Within HSE06 on r2SCAN geometries, an O atom (neighbours Ga at 1.83 Å (which has 4 O), Zn at 1.92 Å (4 O), Zn at 2.03 Å (4 O), Zn at 2.14 Å (3 O); 2.46 Å from the defect) at an O vacancy (charge 0; the missing O was bonded to 1 Ga and 2 Zn; nearest metals Zn at 1.6 Å, Zn at 1.6 Å, Ga at 2.4 Å, Zn at 2.7 Å and Zn at 2.8 Å) in amorphous Ga-Zn oxide (Ga:Zn = 1:5) (remark: such values missed their lab check; a learned potential made the glass) is found to have a ¹⁷O quadrupole coupling C_Q (eQV_zz/h) of -3.20 MHz and a quadrupolar asymmetry parameter η_Q of 0.31.

solid Os(cod)(acac)2 (molecular crystal, space group P21/c, 4 formula units per primitive cell, hypothetical packing copied from the Ru analogue) was studied in PBE0-D4//rev-vdW-DF2 (remark: the same calculation in rev-vdW-DF2 missed its lab check on differences between like compounds), where its sublimation energy excluding zero-point and thermal contributions equals 114.4 kJ/mol, its Δ_subH at 298 K (approximated by static Δ_subE − 2RT) equals 109.4 kJ/mol and its dispersion component (D4) of the static energy of sublimation equals 128.2 kJ/mol.

The In-H pair (In(Sn)–H(i)) in cassiterite (O2Sn) (charge +1, spin 1/2, about C1 symmetry, nucleus: Sn with 6 O at 2.04 to 2.09 Å, 4.78 Å from the atom with the most spin) was studied in DD-PBE0 on HSE06 geometries (remark: the isotropic part lacks core polarization), where its isotropic ¹¹⁹Sn hyperfine coupling constant A_iso equals 18.0 MHz and its ¹¹⁹Sn dipolar hyperfine coupling T (A∥ = a_iso + 2T) equals -0.93 MHz.

Within ωB97M-V//r2SCAN+rVV10, MgCp2 adsorbed on fluorinated bixbyite Y2O3(111), with 3.1 bridging F per nm² (coverage 0.52 per nm², intact) (remark: not checked against measurements; partly dissociated, with a bond stretched by over 18%) is found to have an adsorbate binding energy E_b (more negative = stronger binding) of -2.14 eV.